r²SCAN+rVV10 predicts that a bilayer of GaSe-type GaInS2 (S-In-Ga-S from the bottom) on SnS2 sliding from AbC AccA to AbC BaaB stacking (atomic planes listed from the bottom, A/B/C for anions, layers strained to share one in-plane unit cell) (remark: not checked against measurements) has an interlayer binding energy (in AbC AccA stacking) of 15.41 meV/Å², an energy barrier to sliding out of AbC AccA stacking of 17.70 meV per unit cell, an interlayer sliding barrier per unit area leaving AbC AccA stacking of 1.507 meV Å⁻² and a sliding barrier per unit cell out of AbC BaaB stacking of 11.39 meV per unit cell.
optB86b-vdW predicts that 5-layer WSe2 with AbA BcB CaC AcA CbC stacking (sites labeled bottom to top, uppercase for anions and lowercase for cations) (remark: not checked against measurements; sensitive to the choice of valence shells) has an interlayer binding energy Eb per interface of 24.98 meV Å⁻².